compound; space group; system; theory; remark; result
H2Hg2O3; P-3m1; -; rev-vdW-DF2; -; near-Fermi-level density of states (DOS, window half-width ≈ 0.2 eV) 0.284 states/eV per atom
CrPt6In; P4/mmm, no. 123; -; GGA-PBEsol; -; "near-Fermi-level density of states (DOS, window half-width ≈ 0.2 eV) 1.111 states/eV per atom; spin polarization near the Fermi level 47.07 %; highest spin moment of any atom 2.446 μB; orbital contribution to the magnetic moment of the most magnetic element 0.134 μB"
famatinite Cu3SbS4; I-42m; -1.6% uniaxial strain along [110]; DFT-LDA; -; near-Fermi-level density of states (DOS, window half-width ≈ 0.2 eV) 0.171 states/eV per atom
In3AlN2As2; Pm, no. 6; at the lattice parameters of Ga3AlN2As2; GGA-PBEsol; -; near-Fermi-level density of states (DOS, window half-width ≈ 0.2 eV) 0.200 states/eV per atom
PdAu; Pm-3m; -; HSE; -; "near-Fermi-level density of states (DOS, window half-width ≈ 0.2 eV) 0.368 states/eV per atom; Fermi-surface average of v_F 6.962 10⁵ m/s"
Pd2Se3; R-3m; -; TM; -; near-Fermi-level density of states (DOS, window half-width ≈ 0.2 eV) 0.543 states/eV per atom
LiYCu4; F-43m; -; r²SCAN; -; near-Fermi-level density of states (DOS, window half-width ≈ 0.2 eV) 0.619 states/eV per atom
Ni2In; Fd-3m, no. 227; -; DFT-LDA; -; near-Fermi-level density of states (DOS, window half-width ≈ 0.2 eV) 1.318 states/eV per atom
PtNi2Ga; I-4m2; at 10 GPa; r²SCAN; -; "near-Fermi-level density of states (DOS, window half-width ≈ 0.2 eV) 1.177 states/eV per atom; Fermi-surface average of v_F 2.336 10⁵ m/s"
Mn2CoGa; P4/mmm, no. 123; -; GGA-PBEsol; doubtful; "near-Fermi-level density of states (DOS, window half-width ≈ 0.2 eV) 0.655 states/eV per atom; spin-orbit-induced magnetic anisotropy energy (positive for an easy axis) 0.051 meV per atom; MAE per unit volume (positive for easy-axis anisotropy) 0.669 MJ/m³"
La3Ru2Ge3; C2/m, no. 12; at the lattice parameters of La3Ru2Sn3; r²SCAN; -; "near-Fermi-level density of states (DOS, window half-width ≈ 0.2 eV) 0.395 states/eV per atom; G_VRH 26.38 GPa; E_Hill 65.50 GPa; Hill-averaged Poisson ratio 0.241; v_L (polycrystal) 3.409 km s⁻¹; polycrystalline transverse sound velocity 1.990 km s⁻¹"
Zr6CrSb2; P-62m, no. 189; uniaxial strain ∥ [1-100]: -1.5%; MVS; -; near-Fermi-level density of states (DOS, window half-width ≈ 0.2 eV) 0.835 states/eV per atom
PtAg; R-3m, no. 166; +1% biaxial strain parallel to (0001); GGA-PBEsol; -; "near-Fermi-level density of states (DOS, window half-width ≈ 0.2 eV) 0.760 states/eV per atom; Fermi-surface average of v_F 4.757 10⁵ m/s; strain energy per atom 3.264 meV per atom; average in-plane stress (tensile positive) 3.275 GPa"
SnGeSi2N4; I-4, no. 82; -; GGA-PBEsol; -; near-Fermi-level density of states (DOS, window half-width ≈ 0.2 eV) 0.156 states/eV per atom
RuIrO4; Cmmm, no. 65; -; r²SCAN; -; near-Fermi-level density of states (DOS, window half-width ≈ 0.2 eV) 0.433 states/eV per atom
Sb2Te3; I41md, no. 109; -; GGA-PBEsol; -; near-Fermi-level density of states (DOS, window half-width ≈ 0.2 eV) 0.208 states/eV per atom
Fe3GaZn2; P4/mmm, no. 123; -; r²SCAN; doubtful; "near-Fermi-level density of states (DOS, window half-width ≈ 0.2 eV) 0.504 states/eV per atom; spin polarization near the Fermi level -33.68 %"
VIr3; Pm-3m, no. 221; under an applied pressure of 2 GPa; GGA-PBEsol; -; "near-Fermi-level density of states (DOS, window half-width ≈ 0.2 eV) 0.550 states/eV per atom; Fermi-surface average of v_F 4.761 10⁵ m/s; G_VRH 244.2 GPa; E_Hill 599.5 GPa; elastic constant C11 613.2 GPa; elastic constant C12 243.4 GPa"
Ir4Zn3Sn; I4/mmm, no. 139; -; r2SCAN+rVV10; -; near-Fermi-level density of states (DOS, window half-width ≈ 0.2 eV) 0.236 states/eV per atom
Cr6SnP; Pm-3, no. 200; -; r2SCAN+rVV10; -; near-Fermi-level density of states (DOS, window half-width ≈ 0.2 eV) 0.745 states/eV per atom
Nb2V3Mo; R-3m; -3% biaxial strain in the (0001) plane; DFT-LDA; doubtful: the average over energy may be far from the value at the Fermi level itself, and can even change the other way; near-Fermi-level density of states (DOS, window half-width ≈ 0.2 eV) 0.748 states/eV per atom
FeCo2Pt; P4/mmm, no. 123; -; r2SCAN-L; -; "near-Fermi-level density of states (DOS, window half-width ≈ 0.2 eV) 0.836 states/eV per atom; Fermi-surface average of v_F 3.731 10⁵ m/s; spin polarization near the Fermi level -60.05 %; highest spin moment of any atom 2.849 μB"
PdCoPt4; Pmmm; -; GGA-PBEsol; -; "near-Fermi-level density of states (DOS, window half-width ≈ 0.2 eV) 1.435 states/eV per atom; spin polarization near the Fermi level -18.13 %; highest spin moment of any atom 1.944 μB; spin-orbit-induced magnetic anisotropy energy (positive for an easy axis) -0.046 meV per atom; MAE per unit volume (positive for easy-axis anisotropy) -0.513 MJ/m³; orbital contribution to the magnetic moment of the most magnetic element 0.029 μB"
Gd3SnN; Pm-3m, no. 221; -; GGA-PBEsol; -; "near-Fermi-level density of states (DOS, window half-width ≈ 0.2 eV) 0.931 states/eV per atom; spin polarization near the Fermi level -40.41 %; highest spin moment of any atom 6.817 μB"